Compound & Symmetry & Functional & Remark & E$_{f}$ [eV atom⁻¹] \\
\hline
Cs2AuBi & Cmcm & HSE06 & doubtful: it includes the strain energy of another functional's geometry & -0.48 \\